SrRu₂O₆ (P3̄1m, trigonal) by r2SCAN -> bulk modulus 104 GPa, shear modulus 43 GPa, Young's modulus 113 GPa
U₂Ta₆N₇ (Fm3̄m, cubic) by r2SCAN -> bulk modulus 308 GPa, shear modulus 117 GPa, Young's modulus 310 GPa
CaRh₃B₂ (P6/mmm, hexagonal) by r2SCAN -> bulk modulus 207 GPa, shear modulus 112 GPa, Young's modulus 284 GPa
FeCrO₃ (R3̄, rhombohedral) by r2SCAN+U -> bulk modulus 222 GPa, shear modulus 103 GPa, Young's modulus 267 GPa
Mg₃BN₃ (magnesium boron nitride) (P6₃/mmc, hexagonal) by r2SCAN -> bulk modulus 108 GPa, shear modulus 41 GPa, Young's modulus 110 GPa
Cs2Be2PtSe4 (C2/m) by r2SCAN -> bulk modulus 36 GPa, shear modulus 21 GPa, Young's modulus 52 GPa
CsNi₈Bi₈ (P4/m, tetragonal) by r2SCAN+rVV10 -> bulk modulus 33 GPa, shear modulus 16 GPa, Young's modulus 41 GPa
ScNiSi (Pnma, orthorhombic) by r2SCAN -> bulk modulus 143 GPa, shear modulus 79 GPa, Young's modulus 199 GPa